Calculated properties

We ran HSE06-D3//r2SCAN+rVV10 on Ta(NtBu)(NEt2)3 adsorbed on hydroxylated monoclinic HfO2(-111), with 2.3 terminal OH, 2.3 bridging OH and 2.3 H2O per nm² (coverage 0.57 × 10¹⁴ cm⁻², molecular state) (remark: not checked against measurements) and found that its electronic adsorption energy ΔE<sub>ads</sub>, exothermic negative is -1.55 eV.
When monatomic F adsorbed on the OH- and H-covered (10-10) face of GaN (one OH on every outermost Ga, one H on every outermost N) (areal density of adsorbates: 1.01 nm⁻²) is calculated with r2SCAN+rVV10 (remark: not checked against measurements; a bond of the surface opens), the electronic adsorption energy ΔE<sub>ads</sub>, exothermic negative is -1.99 eV and the adsorption energy referenced to half a gas-phase F<sub>2</sub> molecule is -1.13 eV.
When TiBr4 adsorbed on α-quartz SiO2(0001) with 9.7 geminal silanols per nm² (coverage 0.70 per nm², intact) is calculated with r2SCAN+rVV10 (remark: this method missed its lab check), the electronic adsorption energy ΔE<sub>ads</sub>, exothermic negative is -0.67 eV.
We ran rev-vdW-DF2//r2SCAN+rVV10 on SiH3(NMe2) adsorbed on bare Si(100), with buckled dimers (p(2×2)) (coverage 0.85 × 10¹⁴ cm⁻², molecular state) (remark: the same calculation in r2SCAN+rVV10 missed its lab check; at best metastable, as a reacted form is lower in r2SCAN+rVV10) and found that its electronic adsorption energy ΔE<sub>ads</sub>, exothermic negative is -1.64 eV.
We ran HSE06-D3//r2SCAN+rVV10 on Ru(EtCp)2 adsorbed on fluorinated wurtzite ZnO(10-10), with 11.9 F per nm² (coverage 0.50 × 10¹⁴ cm⁻², molecular state) (remark: not checked against measurements; the surface is metastable, as it has a lower form; a bond of the surface opens) and found that its electronic adsorption energy ΔE<sub>ads</sub>, exothermic negative is -1.48 eV.
We ran RPBE//rev-vdW-DF2 on adsorbed CH<sub>4</sub> on Mo(110) with preadsorbed CH<sub>3</sub> at 5.3 per nm² (in-plane cell area 1.12 nm²) (remark: the same calculation in rev-vdW-DF2 missed its lab check on clean surfaces) and found that its adsorbate binding energy (negative = attractive) is 0.07 eV and its change in adsorption energy relative to the clean surface (positive = weaker binding) is -0.01 eV.
When WF<sub>6</sub> on the hydroxylated (0001) face of alpha-phase Al<sub>2</sub>O<sub>3</sub> bearing 15.3 bridging OH nm⁻² (coverage 0.73 × 10¹⁴ cm⁻², molecular state) is calculated with HSE06-D3//r2SCAN+rVV10 (remark: not checked against measurements; a bond of the surface opens), the electronic adsorption energy ΔE<sub>ads</sub>, exothermic negative is -0.83 eV.
When AlMe2Cl adsorbed on bare α-MoO3(010) (coverage 0.77 × 10¹⁴ cm⁻², molecular state) is calculated with r2SCAN+rVV10 (remark: not checked against measurements; the gap nearly closes, so it's sensitive to the cell and method; counts from the monomer, though the vapour can be largely dimers; at best metastable, as a reacted form is lower in r2SCAN+rVV10), the electronic adsorption energy ΔE<sub>ads</sub>, exothermic negative is -0.91 eV.
When MgCp2 adsorbed on a free monolayer of MoS2 (coverage 0.72 × 10¹⁴ cm⁻², molecular state) is calculated with ωB97M-V//r2SCAN+rVV10 (remark: not checked against measurements), the electronic adsorption energy ΔE<sub>ads</sub>, exothermic negative is -0.62 eV.
We ran rev-vdW-DF2 on isobutane adsorbed on bare Cu(111) (coverage 1.14 × 10¹⁴ cm⁻², molecular state) (remark: the same calculation in r2SCAN+rVV10 missed its lab check) and found that its electronic adsorption energy ΔE<sub>ads</sub>, exothermic negative is -0.39 eV.
We ran optB88-vdW//rev-vdW-DF2 on H<sub>2</sub> on Ru(0001) in the presence of preadsorbed Cp (2.5 × 10¹⁴ cm⁻²) (in-plane cell area 1.59 nm²) (remark: the same calculation in rev-vdW-DF2 missed its lab check on clean surfaces; an adsorbed state may be short-lived) and found that its adsorbate binding energy (negative = attractive) is -0.35 eV.
We ran r2SCAN+rVV10//rev-vdW-DF2 on RuF3 on Al-terminated RuAl(100) with 5.6 preadsorbed CH3 per nm² (in-plane cell area 1.07 nm²) (remark: the same calculation in rev-vdW-DF2 missed its lab check on clean surfaces; the layer rearranges into a higher form than its reference, and a lower one may exist) and found that its adsorbate binding energy (negative = attractive) is -7.17 eV.
We ran vdW-DF2 on WF<sub>6</sub> adsorbed on TiN(111) terminated by a NH monolayer that continues the N sublattice (coverage 1.08 × 10¹⁴ cm⁻², molecular state) (remark: not checked against measurements; an idealized termination) and found that its electronic adsorption energy ΔE<sub>ads</sub>, exothermic negative is -1.22 eV.
We ran ωB97M-V//r2SCAN+rVV10 on NH adsorbed on the clean m-ZrO<sub>2</sub>(-111) surface (coverage 0.75 × 10¹⁴ cm⁻², molecular state) (remark: not checked against measurements) and found that its electronic adsorption energy ΔE<sub>ads</sub>, exothermic negative is -2.47 eV.
We ran RPBE//rev-vdW-DF2 on Ni(dmap)2 adsorbed on Al/Ni-terminated NiAl(110) (dmap: 1-dimethylamino-2-propoxide) (remark: the same calculation in rev-vdW-DF2 missed its lab check) and found that its adsorbate binding energy (negative = attractive) is -0.29 eV and its formation energy w.r.t. Ni(s) + CH<sub>4</sub>(g) + H<sub>2</sub>O(g) + NH<sub>3</sub>(g) + H<sub>2</sub>(g) is 12.29 eV.
We ran r2SCAN+rVV10 on F/Ge(100)-(2×1) (atomic adsorption, each dimer precovered with one OH and one H, all OH on one side of the row) (areal density of adsorbates: 0.78 nm⁻²) (remark: not checked against measurements; a bond of the surface opens) and found that its electronic adsorption energy ΔE<sub>ads</sub>, exothermic negative is -3.40 eV and its adsorption energy referenced to half a gas-phase F<sub>2</sub> molecule is -2.54 eV.
We ran rev-vdW-DF2 on MoOCl<sub>4</sub> on unpassivated, bare Rh(111) (coverage 1.01 × 10¹⁴ cm⁻², molecular state) (remark: the same calculation in r2SCAN+rVV10 missed its lab check; at best metastable, as a reacted form is lower in r2SCAN+rVV10) and found that its electronic adsorption energy ΔE<sub>ads</sub>, exothermic negative is -3.16 eV.
We ran r2SCAN+rVV10 on AlMe3 adsorbed on fluorinated bixbyite In2O3(111), with 10.1 F per nm² (coverage 0.56 × 10¹⁴ cm⁻², molecular state) (remark: not checked against measurements; partly dissociated, with a bond stretched by over 18%; one of several forms of this termination; counts from the monomer, though the vapour can be largely dimers; at best metastable, as a reacted form is lower in r2SCAN+rVV10) and found that its electronic adsorption energy ΔE<sub>ads</sub>, exothermic negative is -2.19 eV.
We ran r2SCAN+rVV10 on NH/C54-TiSi<sub>2</sub>(001), clean surface (coverage 0.64 × 10¹⁴ cm⁻², molecular state) (remark: not checked against measurements; the thin slab distorts; the surface is metastable, as it has a lower form) and found that its electronic adsorption energy ΔE<sub>ads</sub>, exothermic negative is -5.59 eV.
We ran RPBE//rev-vdW-DF2 on MoF6 adsorbed on Si-terminated tetragonal MoSi2(112) precovered with 19.4 Mo per nm² (1.24 nm² cell) (remark: the same calculation in rev-vdW-DF2 missed its lab check on clean surfaces; the surface itself rearranges; the layer rearranges into a lower form than its reference; an adsorbed state may be short-lived) and found that its adsorbate binding energy (negative = attractive) is -3.99 eV.
When SiCl4 adsorbed on fluorinated hexagonal La2O3(0001), with 15.0 F per nm² (coverage 0.83 × 10¹⁴ cm⁻², molecular state) is calculated with RPBE-D3//r2SCAN+rVV10 (remark: not checked against measurements; one of several forms of this termination; the surface is metastable, as it has a lower form), the electronic adsorption energy ΔE<sub>ads</sub>, exothermic negative is -0.38 eV.
When O<sub>2</sub> adsorbed on the Si-terminated HfSi(210) surface (b < c < a) is calculated with r2SCAN+rVV10//rev-vdW-DF2 (remark: the same calculation in rev-vdW-DF2 missed its lab check; some starts fell apart, so it may be short-lived), the adsorbate binding energy (negative = attractive) is -2.75 eV and the formation energy referenced to gas-phase H<sub>2</sub>O and H<sub>2</sub> is 2.22 eV.
When CH3CCH adsorbed on Hf/N-terminated HfN(100) is calculated with optB88-vdW//rev-vdW-DF2 (remark: the same calculation in rev-vdW-DF2 missed its lab check; the program warned about an electronic state), the adsorbate binding energy (negative = attractive) is -1.84 eV and the formation energy referenced to gas-phase CH<sub>4</sub> and H<sub>2</sub> is 2.93 eV.